Computed values

[r²SCAN+rVV10] amorphous Si3N4 with surface densities of 4.3 NH2 and 4.3 NH per nm², tetrakis(dimethylamido)hafnium adsorbed on a full inhibitor layer of trichloro(propyl)silane (bound by Si(nPr)Cl3 + H* → SiC3H7Cl2* + HCl; 2.6 per nm²), less one molecule per cell,, surface cell area 1.16 nm² (remark: a better pose may have been missed; one patch of a glass that a learned potential made; the slab has a lower form): shortest distance from the molecule's Hf to an inhibitor's Cl = 3.64 angstrom, z(Hf, precursor) − z(top heavy atom, undisturbed layer) = 2.7 angstrom, Bader net charge of the adsorbate = 0.01 e
[r²SCAN+rVV10] W (110), bare, tetrakis(dimethylamido)hafnium adsorbed on a full inhibitor layer of trichloro(propyl)silane (bound by Si(nPr)Cl3 → SiC3H7* + 3 Cl*; 1.3 per nm²), surface cell area 1.48 nm² (remark: the inhibitors move aside, over an unknown barrier): shortest distance from the molecule's Hf to an inhibitor's Cl = 2.97 angstrom, d(N_ads–W_surf), shortest = 2.32 angstrom, z(Hf, precursor) − z(top heavy atom, undisturbed layer) = -0.2 angstrom, Bader net charge of the adsorbate = 0.04 e